DFT results

HSE06@PBE run on Na3Li3Sb2 (space group P3m1), (11-20) surface, 12.7 Å film finished: calculated VBM–CBM gap = 1.36 eV
PBE run on ferroelectric lithium metatantalate (space group R3c, no. 161), (11-20)-oriented surface, 7.7 Å thick layer finished: VBM depth below vacuum = 7.13 eV